First-principles data

| formula | space group | system | functional | remark | change in relaxed work of separation per O atom (bulk-to-surface segregation energy, negative if embrittling) [eV] | relative shift of the relaxed separation work from the pure-crystal value [%] | Griffith work of fracture after relaxation (both fracture surfaces together) [J m⁻²] |
|---|---|---|---|---|---|---|---|
| cubic titanium(III) nitride | Fm-3m | brittle cleavage on a (100) plane containing an interstitial oxygen layer, 2.79 O per nm² or 1 per 4 primitive cells of the plane, neutral cell, cut between atomic planes 2.12 Å apart, with Ti and N outermost on both sides | r2SCAN+rVV10 on r2SCAN geometries | not checked against measurements | -4.87 | -60.8 | 1.401 |